Calculated properties

PET-OMAD-S (machine-learned potential) gives Au1 Ba2 Sb1 Te4 (space group Pmmm) (remark: without LO-TO splitting) a highest phonon wavenumber at q = 0 (without LO–TO splitting) of 167 cm^-1.

GGA-PBEsol gives Pb1 Si6 Sn1 (space group P4̄2m) (remark: without LO-TO splitting) a highest phonon wavenumber at q = 0 (without LO–TO splitting) of 453 cm^-1.

MACE-MPA-0 (machine-learned potential) predicts that NaCl-type scandium monophosphide (4 GPa) (remark: without LO-TO splitting) has a highest phonon wavenumber at q = 0 (without LO–TO splitting) of 329 cm^-1.

PET-OMat-S (machine-learned potential) predicts that Co4 Fe1 Pt3 (space group I4/mmm) (remark: without LO-TO splitting) has a highest phonon wavenumber at q = 0 (without LO–TO splitting) of 242 cm^-1.

EAM (force field) predicts that Co5 Fe1 Pd2 (space group P3m1) (remark: without LO-TO splitting) has a highest phonon wavenumber at q = 0 (without LO–TO splitting) of 310 cm^-1.

PET-OMat-S (machine-learned potential) predicts that Co1 Pd1 Ru1 Si6 (space group I4mm) (remark: without LO-TO splitting) has a highest phonon wavenumber at q = 0 (without LO–TO splitting) of 353 cm^-1.

MACE-MPA-0 (machine-learned potential) gives Ge1 Pd3 Pt1 Si3 (space group Pm) (remark: without LO-TO splitting) a highest phonon wavenumber at q = 0 (without LO–TO splitting) of 326 cm^-1.

SevenNet-0 (machine-learned potential) predicts that Ag3Zn3InSn (space group Pm) (remark: without LO-TO splitting) has a highest phonon wavenumber at q = 0 (without LO–TO splitting) of 173 cm^-1.